Calculated properties

Crystal	System	Theory	Remark	Energy of the transition state with respect to the neutral site plus free HF [eV]
ordinary Al–O bond in the vicinity of the interface of amorphous Al₂O₃ on amorphous InGaZn₄O₇	1.3 Å into the amorphous Al2O3 from interface 2, total charge 0, reaction: among the atoms of Al-O + HF, a step that breaks Ga-O, In-O, Zn-F, Zn-O, O-Al, O-H, Al-O and Al-O and forms In-O, Zn-O, O-Al, O-H, O-Al, Al-O, Al-F and Al-F	HSE06	one path at one site in one model; a more direct path may be much lower; more than one step, with one saddle converged; not checked against measurements	1.82